First-principles data

Within HSE, CaPdZnGa (space group R3m) (remark: doubtful: it includes the strain energy of another functional's geometry) is found to have an E_form of -0.6 eV/atom.

Within GGA-PBEsol, IrNiCuAg4 (space group Cm) is found to have an E_form of 0.3 eV/atom.